diffusion of the pair of substitutional Ta and a vacancy on Ni sites in bulk CsCl-type NiAl by RPBE (remark: not checked against measurements) -> migration barrier 2.37 eV
outward diffusion of O at the Rh(111) surface, the most weakly bound atom of an adsorbed layer of 14.2 O atoms/nm² (8 per cell), with the others left on the surface, from its most stable site 2.15 to 4.3 Å deep to that up to 2.15 Å deep by r2SCAN+rVV10 on rescaled rev-vdW-DF2 geometries (remark: not checked against measurements; the slab may have a lower magnetic state) -> overall barrier (without zero-point energy) 1.36 eV
Ti2N (space group P42/mnm), interstitial Cl, Cl takes a site of N and pushes that atom out, under 1 bar each of HCl and H2, if no compound forms by r2SCAN meta-GGA (remark: not checked against measurements; the lowest interstitial has a host atom off its site, which may take a high barrier to reach; in the undisturbed crystal it would dissolve less, bind to vacancies more strongly and perhaps move faster) -> log10 of the solubility in Cl atoms per host atom (100 °C) -39.6, log10 of the solubility in Cl atoms per host atom (400 °C) -24.2, log10 of the solubility in Cl atoms per host atom (800 °C) -16.9
4H-SiC(000-1), with one H on each top C atom, after adsorbing 2.0 HCl per nm², 0.98 nm² cell by r2SCAN+rVV10 (remark: a rebuilt layer, which a real surface needn't reach; from a provisional projection; on the hexagonally stacked one of this polytype's two terraces) -> mean ICOHP of the intact back bonds to C before the modification (surface Si bonded to 1 Cl of the added atoms) -7.27 eV, mean ICOHP of the intact back bonds to C after the modification (surface Si bonded to 1 Cl of the added atoms) -7.27 eV
chlorinated rutile TiO2(110) (2.6 terminal Cl/nm², 2.6 bridging Cl/nm²), etch step *TiCl2 + *O + HF(g) + HF(g) → *TiCl2-F + *O-H + HF(g), where F is shared with Ti (HF splitting its H-F bond over TiCl2 and O, with a second HF as the proton's relay), at a site where one Ti atom starts bonded to O at 1.83, O at 1.84, O at 1.96, O at 2.01, Cl at 2.47, Cl at 2.50 Å, 1.15 nm² cell by RPBE//r2SCAN+rVV10 (remark: not checked against measurements; a barrierless path may exist; a higher saddle may lie on the way; includes the strain of a crowded layer; other bonds change too; sensitive to the slab's thickness; the barrier may be largely the molecule's release from another site; the product isn't quite the equation's; the saddle covers only a later part of the step; the saddle covers only part of the step) -> reverse barrier (from the adsorbed products) 0.92 eV
ordered Mg0.5Zn0.5O (space group Pmc21), Ge dopant on a Zn site, an ordered alloy by DD-RSH-CAM -> distance from the Ge atom to its nearest neighbour, O (charge +2) 1.76 Å, displacement of the Ge atom from the lattice site (charge +2) 0.01 Å, distance from the Ge atom to its nearest neighbour, O (charge 0) 1.89 Å, displacement of the Ge atom from the lattice site (charge 0) 0.03 Å
reaction AlH3(N(CH3)3)* → AlH3* + N(CH3)3* on Al-terminated Al3Ta(110) precovered with 5.7 I per nm², 1.4 nm² cell by harmonic transition-state theory on optB88-vdW//rev-vdW-DF2 (remark: the same calculation in rev-vdW-DF2 missed its lab check on clean surfaces' barriers; the surface itself rearranges; the layer rearranges into a higher form than its reference, and a lower one may exist; only an estimate, as no saddle converged; may be too fast, as any rise to the separated fragments isn't counted) -> log10 of the reaction probability per collision from the gas (300 °C, if the layer doesn't block it) -0.7
bare GaP(110), etch step CHF3(g) → CHF2 (on 1 P) + F (on 1 Ga) (CHF3 breaking its C-F bond), 1.25 nm² cell by r2SCAN+rVV10 -> Bader charge of the reacting Ga atom at the transition state 1.10 e, Bader charge of the reacting C atom at the transition state 1.63 e, Bader charge of the reacting F atom at the transition state -0.69 e
a single S adatom on bare AlN(10-10) by r2SCAN+rVV10 (remark: not checked against measurements) -> adsorption energy from the free atom (negative if bound) -3.579 eV
amorphous In-Ga-O with In:Ga = 2:1, O atom (bonded to 2 In and 2 Ga at 1.91 to 2.30 Å), defect-free, quenched sample 8 by r2SCAN meta-GGA (remark: such values missed their lab check; a learned potential made the glass) -> quadrupole coupling C_Q of ¹⁷O 3.34 MHz, field-gradient asymmetry η 0.39
Ti substituting for Si at the coincidence interface of C54 TiSi2(001) with N-terminated TiN(111), one antisite atom per 1.38 nm², matched at 7:19 surface cells, rotated by 4.2°, TiN strained by -3.1% and -3.6%, with a the shortest axis and c the longest by r2SCAN meta-GGA (remark: not checked against measurements; an idealized interface, with no sites tried inside the TiN) -> segregation energy from a substitutional site in bulk TiSi2 (negative if bound) (most stable site) -3.57 eV
Pca2₁ Hf0.5Zr0.5O2 with Sc on 12.5% and Mo on 6.25% of the cation sites, stress-free, one quasi-random Hf13Zr13Sc4Mo2O64 cell, uniform polarization reversal with oxygen crossing the cation planes, through Pbcm by r2SCAN meta-GGA (remark: not checked against measurements) -> switching barrier 172.4 meV per formula unit, energy of the reversed state relative to the start, with the dopants left in place 1.4 meV per formula unit, spontaneous polarization (half the charge switched along c) 73.8 μC/cm²
SiH(CH3)2(N(CH3)2) + H2 → SiH2(CH3)(N(CH3)2) + CH4 (gas phase) by transition-state theory with Eckart tunneling on ωB97M-V//ωB97X-D3(BJ) (remark: this method missed its lab check on rates) -> log10 of the reaction probability per collision (100 °C, high-pressure limit) -41.4, log10 of the reaction probability per collision (200 °C, high-pressure limit) -33.7, log10 of the reaction probability per collision (300 °C, high-pressure limit) -28.6, log10 of the reaction probability per collision (400 °C, high-pressure limit) -25.0
Nb_2/α-cristobalite SiO2(101), F coverage 4.9 per nm², lowest flat-lying form by r2SCAN+rVV10 (remark: the flat form isn't level) -> shortest Nb-Nb distance within the cluster 2.23 Å, shortest distance to a surface F atom 2.15 Å, net Bader charge on the cluster 1.03 e, net Hirshfeld spin moment on the cluster 0.1 μB, adhesion energy against the free cluster frozen in this shape (positive if bound) 1.55 eV
ordered In0.25Al0.75As (space group P-43m), K dopant on an In site, an ordered alloy, in the growth that favours it most, with chemical potentials relative to the elements of -1.18 eV for K and -0.63 eV for In by r2SCAN with HSE06 band edges (remark: not converged with the cell's size; not checked against measurements) -> formation energy with Fermi level at valence band top (charge +2) 3.49 eV
reaction [Ti(H2O)6]³⁺ + C4H4O6²⁻ ⇌ [Ti(C4H4O6)(H2O)4]⁺ + 2 H2O in aqueous solution, ligand, in any protonation state: L-tartrate by PBE0-D3(BJ)/SMD//B3LYP-D4 with no outer waters (remark: the same calculation in ωB97M-V/SMD missed its lab check; the method's mean absolute error on like measurements is 10.0 log units) -> log10 of the binding constant at 25 °C 21.2
the transition state of the gas-phase protolysis TiBr2Cl2 + HCl → TiBrCl3 + HBr, singlet path by ωB97X-D3(BJ) -> magnitude of the imaginary frequency 475 cm-1, total Hirshfeld charge on the first reactant's atoms -0.04 e
Ir(111), with a quarter layer of O in fcc hollows (2×2), band of the symmetric Ru-C stretch of CH bonded to two C and Ru (one mode per cell) at the reacting site after the step RuCp2 → Ru(C5H5)* + C5H5*, 1.0 nm² cell by rev-vdW-DF2 (remark: the product may have lower forms) -> mean length of the stretching bonds 2.204 Å
pristine (001) facet of C54-type TiSi2, C atom (bonded to H, 2 C and Zr; one of 5 alike) of intact adsorbed ZrCp(NMe2)3, coverage 0.64 per nm² by r2SCAN ΔSCF on r2SCAN+rVV10 geometries (remark: not checked against measurements; the thin slab distorts; the surface is metastable, as it has a lower form; at best metastable, as a reacted form is lower) -> initial-state part of the C 1s shift (relative to C bonded to H, 2 C and Zr in gaseous ZrCp(NMe2)3, after adding the adsorbate-free surface's work function) 0.91 eV
pristine (10-10)-oriented slab of wurtzite-phase ZnO, F atom (bonded to 2 Zn of the surface) of the adsorbed product of the step WF5* → WF4* + F* (earlier: WF6 dissociates at its bond to F), coverage 0.75 per nm² by PBEsol ΔSCF on r2SCAN+rVV10 geometries (remark: its lab check passed, but had no case like this; the product may have lower forms) -> core-level F 1s binding energy (from the vacuum level of the adsorbate-free surface, calibrated to one measured line) 688.93 eV
chlorine in-diffusion at the Al-terminated (001) surface of θ-CuAl2, 1.4 Cl atoms/nm², from its most stable site up to 2.15 Å deep to that 2.15 to 5 Å deep by r2SCAN+rVV10 + harmonic transition-state theory on rescaled rev-vdW-DF2 geometries and vibrations (remark: not checked against measurements) -> log10 of the rate constant in s⁻¹ (200 °C) 5.6, log10 of the rate constant in s⁻¹ (300 °C) 6.8, log10 of the rate constant in s⁻¹ (400 °C) 7.7
tetragonal O3SrTi, Tc dopant on a Ti site, net spin 1 μB at charge +2 and 2 μB at charge +1 by r2SCAN + one-dimensional multiphonon theory with HSE06 coupling (remark: the carrier changes its orbital on the way; depends on the cell's size; may include a distortion of the host itself; from an extrapolated curve; other routes probably dominate; such values missed their lab check badly, and real capture can be far faster) -> direct multiphonon capture cross-section at 300 K (electron capture at charge +2) 2.5e-16 cm²
wurtzite GaN, Li-Si pair (Li_Ga–Si_Ga), charge 0, spin 1/2, about Cs symmetry, nucleus: N with 4 Ga at 1.95 to 1.96 Å, 2.99 Å from the atom with the most spin, mean of 2 alike by HSE06 hybrid DFT -> principal ¹⁴N hyperfine value (smallest in size) 1.66 MHz, principal ¹⁴N hyperfine value (middle in size) 1.69 MHz, principal ¹⁴N hyperfine value (largest in size) 9.14 MHz, core-polarization part of the isotropic ¹⁴N hyperfine coupling -2.38 MHz
gaseous Bi(NH2)2, name: diamidobismuth by G0W0@ωB97X-D3(BJ)//ωB97X-D3(BJ) (remark: not checked against measurements) -> binding energy of occupied level 1 (counted from the highest, with levels of like energy grouped) 7.0 eV, binding energy of occupied level 2 (counted from the highest, with levels of like energy grouped) 8.9 eV, binding energy of occupied level 3 (counted from the highest, with levels of like energy grouped) 9.3 eV, binding energy of occupied level 4 (counted from the highest, with levels of like energy grouped) 10.0 eV, binding energy of occupied level 5 (counted from the highest, with levels of like energy grouped) 10.5 eV, binding energy of occupied level 6 (counted from the highest, with levels of like energy grouped) 11.3 eV
fifth transition state in the aqueous cleavage of the Si-N bond of Si(OSiH3)(NH2)2-NHSiH3 (a cluster model of silicon oxynitride) by two HF, 3 further explicit waters, etchant at 1 mol/L, its parts already together, associative path; at this point: 2 H transfers by ωB97M-V/SMD//B3LYP-D4 -> Si-N Wiberg bond order (bond to the leaving group) 0.56, intrinsic atomic orbital charge on the central Si 1.80 e, intrinsic atomic orbital charge on the leaving N -1.07 e
interstitial B at the Σ3 (111)[1-10] symmetric tilt grain boundary in fluorite NiSi2, one solute atom per 0.88 nm² by r2SCAN meta-GGA (remark: not checked against measurements; on the faces it's nearly two separate defects) -> Rice-Wang change in the work of separation per solute atom (negative if embrittling) (solute at its most stable site on either fracture surface) 0.98 eV, change in the work of separation per area (solute at its most stable site on either fracture surface) 0.18 J/m²
C (space group Fd-3m), substitutional Co impurity, charge -1, spin 1, about C3v symmetry, nucleus: Co with 4 C at 1.76 Å, part of the defect and with the most spin by HSE06 hybrid DFT (remark: transition-metal guests' couplings missed their lab check; the orbital term is left out, and may be large) -> principal ⁵⁹Co hyperfine value (smallest in size) 67.4 MHz, principal ⁵⁹Co hyperfine value (middle in size) 67.4 MHz, principal ⁵⁹Co hyperfine value (largest in size) -273 MHz, core-polarization part of the isotropic ⁵⁹Co hyperfine coupling -125 MHz
rock-salt MgO, Al-B pair (Al_Mg–B_Mg), charge +1, spin 1/2, about Cs symmetry, nucleus: Al with 6 O at 1.91 to 2.07 Å, part of the defect, 3.5 Å from the atom with the most spin by PBEsol on HSE06 geometries -> net spin on the atom (in its Voronoi cell) 0.001 electrons
aqueous species Cr(H2PO4)2(H2O)4⁺, octahedral, quartet, ligand bound by 2 phosphoryl O, protonated at phosphoryl O ×4; ligand, in any protonation state: phosphate by ωB97M-V/SMD//B3LYP-D4 with no outer waters -> lowest Wiberg bond order from Cr to the ligand's phosphoryl O 0.46, highest Wiberg bond order from Cr to the ligand's phosphoryl O 0.47, lowest Wiberg bond order from Cr to water 0.32, highest Wiberg bond order from Cr to water 0.35
amorphous InGaZnO4 with 6.9 OH/nm², band of the antisymmetric deformation of CH3 bonded to C (mixed with the scissor of CH2 bonded to C and N; 4 modes per cell) at the reacting site before the step O-SiH2(NEt2)* + H2O → O-SiH2(OH)* + HNEt2 (earlier: SiH2(NEt2)2 binds at O-H and loses NEt2 as HNEt2), 1.2 nm² cell by DFT (PBEsol) (remark: such values missed their lab check in r2SCAN+rVV10; one small patch, and a learned potential made the glass) -> harmonic wavenumber (intensity-weighted mean) 1411 cm-1
cleavage of the Ge–Si bond by aqueous HF2⁻ in the GeH2(SiH3)-SiH3 cluster model of SiGe, 1 further explicit water, etchant at 1 mol/L, direct path with no adduct by B3LYP-D4/C-PCM (remark: this method missed its lab check; with so few waters the barrier may be far off; ωB97M-V's barriers for Ge and SiGe are far above those from measured etch rates) -> Gibbs energy rise at 25 °C (between the two points that set ωB97M-V's barrier) 167.2 kJ/mol
one O atom on free-standing graphene with a four-atom hole (one C and its three neighbours) whose 6 rim atoms each carry one H by transition-state theory on HSE06-D3(BJ) on r2SCAN+rVV10 geometries (remark: not checked against measurements; only between two bound sites, not for getting free; rough, by a factor of ten or more; no tunnelling) -> log10 of the rate of crossing the barrier through the sheet in s⁻¹ (from where it lands, 25 °C) -38.6, log10 of the rate of crossing the barrier through the sheet in s⁻¹ (from where it lands, 400 °C) -9.6